Pca2_1 Hf<sub>0.5</sub>Zr<sub>0.5</sub>O<sub>2</sub> (001) slab in vacuum (6 cation layers), polar axis c, Hf and Zr in alternate planes, 1×2 cell, with 2 × (OH⁻ added on the positive face and H⁺ added on the negative face), doped with 1 Sr for Hf and 1 O vacancy per 53 Å² cell, dopants in the outermost cation layer at the polarization's negative face by r2SCAN+rVV10 (remark: not checked against measurements) → mean change on doping in the bond vectors of cation layer 1, counted from the polarization's positive face 0.00 Å, mean change on doping in the bond vectors of cation layer 2, counted from the polarization's positive face 0.01 Å, mean change on doping in the bond vectors of cation layer 3, counted from the polarization's positive face 0.02 Å, mean change on doping in the bond vectors of cation layer 4, counted from the polarization's positive face 0.06 Å, mean change on doping in the bond vectors of cation layer 5, counted from the polarization's positive face 0.28 Å, mean change on doping in the bond vectors of cation layer 6, counted from the polarization's positive face 0.64 Å
free-standing (-111) slab of monoclinic (P21/c) Hf<sub>0.5</sub>Zr<sub>0.5</sub>O<sub>2</sub> with 6 cation layers, Hf and Zr in alternate planes, bare, doped with 2 Lu for Hf and 1 O vacancy per 44 Å² cell, dopants in the middle layers by r2SCAN+rVV10 (remark: not checked against measurements) → average bond-vector change from doping in the 1-from-surface cation layer, both-face mean 0.06 Å, average bond-vector change from doping in the 2-from-surface cation layer, both-face mean 0.08 Å, average bond-vector change from doping in the 3-from-surface cation layer, both-face mean 0.29 Å
slab model of the tetragonal HfO<sub>2</sub> (101) surface (P42/nmc, free-standing, 6 cation layers), indexed on a 3.6 × 3.6 × 5.2 Å cell, bare, doped with 2 N for O and 1 O vacancy per 45 Å² cell, dopants in the middle layers by r2SCAN+rVV10 (remark: not checked against measurements; the doped film is only metastable) → average bond-vector change from doping in the 1-from-surface cation layer, both-face mean 0.18 Å, average bond-vector change from doping in the 2-from-surface cation layer, both-face mean 0.27 Å, average bond-vector change from doping in the 3-from-surface cation layer, both-face mean 0.17 Å
a free-standing (001) film of 6 cation layers cut from monoclinic (P21/c) Hf0.5Zr0.5O2, Hf and Zr in alternate planes, 2×1 cell, bare, doped with 2 In for Hf and 1 O vacancy per 53 Å² cell, dopants in the outermost cation layer at the face with the lower vacuum level before doping by r2SCAN+rVV10 (remark: not checked against measurements) → mean doping-induced bond-vector change in cation layer 1 from the face with the higher pre-doping vacuum level 0.00 Å, mean doping-induced bond-vector change in cation layer 2 from the face with the higher pre-doping vacuum level 0.01 Å, mean doping-induced bond-vector change in cation layer 3 from the face with the higher pre-doping vacuum level 0.01 Å, mean doping-induced bond-vector change in cation layer 4 from the face with the higher pre-doping vacuum level 0.04 Å, mean doping-induced bond-vector change in cation layer 5 from the face with the higher pre-doping vacuum level 0.11 Å, mean doping-induced bond-vector change in cation layer 6 from the face with the higher pre-doping vacuum level 0.61 Å
a free-standing (-111) film of 6 cation layers cut from monoclinic (P21/c) ZrO2, bare, doped with 2 Y for Zr and 1 O vacancy per 44 Å² cell, dopants in the middle layers by r2SCAN+rVV10 (remark: not checked against measurements) → average bond-vector change from doping in the 1-from-surface cation layer, both-face mean 0.09 Å, average bond-vector change from doping in the 2-from-surface cation layer, both-face mean 0.14 Å, average bond-vector change from doping in the 3-from-surface cation layer, both-face mean 0.27 Å
a free-standing (101) film of 6 cation layers cut from tetragonal (P42/nmc) Hf0.5Zr0.5O2, indexed on a 3.6 × 3.6 × 5.2 Å cell, Hf and Zr in alternate planes, bare, doped with 2 Nd for Hf and 1 O vacancy per 45 Å² cell, dopants in the second cation layer by r2SCAN+rVV10 (remark: not checked against measurements; the doped film is only metastable) → average bond-vector change from doping in cation layer 1, counting from the doped side 0.53 Å, average bond-vector change from doping in cation layer 2, counting from the doped side 0.39 Å, average bond-vector change from doping in cation layer 3, counting from the doped side 0.16 Å, average bond-vector change from doping in cation layer 4, counting from the doped side 0.08 Å, average bond-vector change from doping in cation layer 5, counting from the doped side 0.04 Å, average bond-vector change from doping in cation layer 6, counting from the doped side 0.04 Å
Pca2_1 HfO<sub>2</sub> (100) slab in vacuum (6 cation layers), polar axis c, 1×2 cell, bare, doped with 2 Gd for Hf and 1 O vacancy per 51 Å² cell, dopants in the second cation layer by r2SCAN+rVV10 (remark: not checked against measurements) → average bond-vector change from doping in cation layer 1, counting from the doped side 0.41 Å, average bond-vector change from doping in cation layer 2, counting from the doped side 0.34 Å, average bond-vector change from doping in cation layer 3, counting from the doped side 0.12 Å, average bond-vector change from doping in cation layer 4, counting from the doped side 0.03 Å, average bond-vector change from doping in cation layer 5, counting from the doped side 0.01 Å, average bond-vector change from doping in cation layer 6, counting from the doped side 0.00 Å
free-standing (-111) slab of monoclinic (P21/c) ZrO<sub>2</sub> with 6 cation layers, bare, doped with 2 Sc for Zr and 1 O vacancy per 44 Å² cell, dopants in the outermost cation layer by r2SCAN+rVV10 (remark: not checked against measurements) → average bond-vector change from doping in cation layer 1, counting from the doped side 0.37 Å, average bond-vector change from doping in cation layer 2, counting from the doped side 0.07 Å, average bond-vector change from doping in cation layer 3, counting from the doped side 0.02 Å, average bond-vector change from doping in cation layer 4, counting from the doped side 0.01 Å, average bond-vector change from doping in cation layer 5, counting from the doped side 0.01 Å, average bond-vector change from doping in cation layer 6, counting from the doped side 0.01 Å
Pca2_1 ZrO<sub>2</sub> (100) slab in vacuum (6 cation layers), polar axis c, 1×2 cell, bare, doped with 1 Sn for Zr per 51 Å² cell, dopants in the middle layers by r2SCAN+rVV10 (remark: not checked against measurements; the doped film is only metastable) → average bond-vector change from doping in the 1-from-surface cation layer, both-face mean 0.04 Å, average bond-vector change from doping in the 2-from-surface cation layer, both-face mean 0.06 Å, average bond-vector change from doping in the 3-from-surface cation layer, both-face mean 0.09 Å
Pca2_1 ZrO<sub>2</sub> (001) slab in vacuum (6 cation layers), polar axis c, 1×2 cell, with 2 × (OH⁻ added on the positive face and H⁺ added on the negative face), doped with 1 Nb for Zr and 1 N for O per 53 Å² cell, dopants in the middle layers by r2SCAN+rVV10 (remark: not checked against measurements) → mean change on doping in the bond vectors of cation layer 1, counted from the polarization's positive face 0.01 Å, mean change on doping in the bond vectors of cation layer 2, counted from the polarization's positive face 0.01 Å, mean change on doping in the bond vectors of cation layer 3, counted from the polarization's positive face 0.04 Å, mean change on doping in the bond vectors of cation layer 4, counted from the polarization's positive face 0.08 Å, mean change on doping in the bond vectors of cation layer 5, counted from the polarization's positive face 0.05 Å, mean change on doping in the bond vectors of cation layer 6, counted from the polarization's positive face 0.03 Å
a free-standing (100) film of 6 cation layers cut from polar orthorhombic (Pca21) Hf0.5Zr0.5O2, polar axis c, Hf and Zr in alternate planes, 1×2 cell, bare, doped with 2 Ga for Hf and 1 O vacancy per 51 Å² cell, dopants in the outermost cation layer at the face with the lower vacuum level before doping by r2SCAN+rVV10 (remark: not checked against measurements; the doped film is only metastable) → mean doping-induced bond-vector change in cation layer 1 from the face with the higher pre-doping vacuum level 0.00 Å, mean doping-induced bond-vector change in cation layer 2 from the face with the higher pre-doping vacuum level 0.01 Å, mean doping-induced bond-vector change in cation layer 3 from the face with the higher pre-doping vacuum level 0.01 Å, mean doping-induced bond-vector change in cation layer 4 from the face with the higher pre-doping vacuum level 0.04 Å, mean doping-induced bond-vector change in cation layer 5 from the face with the higher pre-doping vacuum level 0.13 Å, mean doping-induced bond-vector change in cation layer 6 from the face with the higher pre-doping vacuum level 0.63 Å
Pca2_1 ZrO<sub>2</sub> (010) slab in vacuum (6 cation layers), polar axis c, 2×1 cell, bare, doped with 1 Si for Zr per 54 Å² cell, dopants in the middle layers by r2SCAN+rVV10 (remark: not checked against measurements) → average bond-vector change from doping in the 1-from-surface cation layer, both-face mean 0.12 Å, average bond-vector change from doping in the 2-from-surface cation layer, both-face mean 0.24 Å, average bond-vector change from doping in the 3-from-surface cation layer, both-face mean 0.45 Å